Computed values

Crystal	Symmetry	Method	Result
In3Ga3Sb2AsP3	Cm	DFT-PBEsol	Hill shear modulus 31.65 GPa; polycrystalline Young's modulus (Hill) 80.72 GPa; largest normal-mode wavenumber at the simulation cell's Brillouin-zone center 336.7 1/cm; ΔE_mix vs. Cm In3Ga3Sb2P4 and Cm In3Ga3Sb2As4 1.363 meV per atom; Poisson's ratio νH in the Hill approximation 0.275; calculated Vickers hardness (empirical relation) 4.780 GPa
ScInN2	P-4m2	hybrid DFT (HSE06)	computed E_gap 2.30 eV